InP, Ne at the In position; a hydrogen-like model (on r2SCAN+rVV10's band mass) (remark: a hydrogen-like estimate); defect's acceptor level by DD-RSH-CAM, above the valence-band top: 0.04 eV
Zr4PtGa (space group P4/mcc); r2SCAN meta-GGA (remark: the magnetic order is undecided); magnetic moment: 0.07 μB per atom
Sc3Bi2Te (space group P-62m); r2SCAN+rVV10; volume: 26.7 Å³ per atom
Ga₂TeS₂ (space group I4₁md); r2SCAN+rVV10; binding energy of a hydrogen-like donor: 84.4 meV; orbital radius of a hydrogen-like donor: 10.1 Å; static permittivity that screens a point charge: 8.5
ZrNbSi (space group Pnma), temperature: 1600; PET-MAD, by classical dynamics at 300 K; linear thermal expansion at 300 K in dynamics under a universal potential: 7.2 10⁻⁶/K
Mg3ZnTe4 (space group I-42m), (110) surface; HSE06, as a correction to r2SCAN+rVV10; ionisation energy by HSE06: 6.19 eV; electron affinity by HSE06 at the most stable face: 3.21 eV
Heusler Rh₂MnAl; r2SCAN meta-GGA; formation energy: -0.85 eV per atom
FeIn₈Ga₇Sb₁₆ (space group I-42m); r2SCAN+rVV10; formation energy: -0.14 eV per atom
BaSnTeO₆ (space group P312); r2SCAN meta-GGA; bulk modulus: 94 GPa
Ta₃V₇Si₆ (space group P-62m); r2SCAN meta-GGA; formation energy: -0.62 eV per atom
Sc₃PtCu₂ (space group P-3m1); r2SCAN meta-GGA; bulk modulus: 112 GPa
AgSbTeO₆ (space group Imma); r2SCAN meta-GGA; magnetic moment: 0.00 μB per atom
UReB4 (space group Pbam), (010) surface; r2SCAN+rVV10; surface energy: 3.18 J/m²
Sc2InN (space group P63/mmc); HSE06 hybrid DFT; calculated band gap: 0.00 eV
CsI₃ (space group Pnma); G₀W₀@r2SCAN (with r2SCAN's spin-orbit coupling added); calculated least direct gap by G0W0 with spin-orbit coupling: 3.40 eV; calculated excess of the least direct gap over the band gap by G0W0 with spin-orbit coupling: 0.00 eV
Al4Sb3As (space group P-43m); r2SCAN+rVV10; shear modulus: 35 GPa; Young's modulus: 87 GPa
BaSrInNbO₆ (space group F-43m), (100) facet; r2SCAN meta-GGA; surface energy: 1.14 J/m²
double perovskite Sr₂NiUO₆; r2SCAN+U+rVV10; density: 7.00 g/cm³; energy above competing phases: 9 meV/atom
Pd₂AgBi (space group Fm-3m); r2SCAN meta-GGA; bulk modulus: 120 GPa
SrCaGa₄O₈ (space group P2₁/c); the study of doping limits (r2SCAN, against HSE06's band edges); n-type doping limit below the conduction-band bottom: -0.10 eV
antiperovskite Ca₃SnO; r2SCAN+rVV10; density: 3.83 g/cm³; cohesive energy: 4.44 eV/atom
ThMg₂Si₂ (space group P4/mmm); r2SCAN meta-GGA; formation energy: -0.45 eV per atom
Mo₂Cr (space group Cmcm); r2SCAN meta-GGA; density: 9.32 g/cm³; energy above competing phases: 143 meV/atom; cohesive energy: 4.77 eV/atom; states at Fermi level: 0.39 per eV per atom
CaFe2O4-type SrY₂O₄, (010) facet, atoms: as cut; r2SCAN meta-GGA; semilocal ionisation energy: 4.72 eV; semilocal electron affinity: 0.43 eV
Ca3Nb2O8 (space group I41/a); HSE06 hybrid DFT; volume: 13.1 Å³ per atom
X1-Sm₂SiO₅; r2SCAN meta-GGA; density: 6.40 g/cm³; energy above competing phases: -52 meV/atom; vs experiment: density = 6.36 g/cm³
TiPd₄Zn₃ (space group I4/mmm); r2SCAN meta-GGA; magnetic moment: 0.00 μB per atom
In₂SnS₄ (space group C2/m); HSE06 hybrid DFT; complexity factor of the holes in HSE06: 6.2; hole mass in HSE06, in the lightest direction: 0.20 mₑ; hole mass in HSE06, in the heaviest direction: 6.62 mₑ; least vertical distance from the holes' band to the next, near its edge, in HSE06: 1.40 eV; assured complexity factor of the holes in HSE06: 3.9; assured density-of-states mass of the holes in HSE06: 0.92 mₑ
Ti₃V₂Ge₃ (space group P6₃/mcm); r2SCAN meta-GGA; formation energy: -0.68 eV per atom
Tl₄PbTe₃ (space group I4/mcm), (001) facet; r2SCAN+rVV10; ionization energy: 4.52 eV
SrCd₃O₄ (space group Cmmm); r2SCAN meta-GGA; calculated band gap: 0.64 eV
tetragonal LaVO4 (space group I41/amd); r2SCAN meta-GGA; depth of the self-trapped hole's level: 0.97 eV; hole self-trapping energy: 0.397 eV